First-principles data

At the hybrid DFT (HSE06) level, a Co-on-Ti substitution (Co_Ti) in tetragonal strontium titanium oxide in I4/mcm (charge 0, spin 1/2, about C1 symmetry, nucleus: Sr with 12 O at 2.68 to 2.83 Å, 3.33 Å from the atom with the most spin) (remark: some of the distortion may be the host's own) shows a quadrupole coupling eQVzz/h of ⁸⁷Sr of -4.23 MHz, a field-gradient asymmetry η of 0.62, a net spin on the atom (in its Voronoi cell) of 0.001 electrons and a net s spin on the atom (in its PAW sphere) of 0.001 electrons.